DFT results

| Compound | Space group | System | Method | Cell volume per atom [Å^3/atom] |
|---|---|---|---|---|
| Na4CdN2 | R-3m | - | r²SCAN | 17 |
| GeSiC | P3m1 | at 3 GPa | PET-OMat-S (machine-learned potential) | 14 |
| hexagonal LiZnSb | P63mc | - | GGA-PBEsol | 20 |
| Pb2Cd2SeSTe2 | Pm | - | GGA-PBEsol | 27 |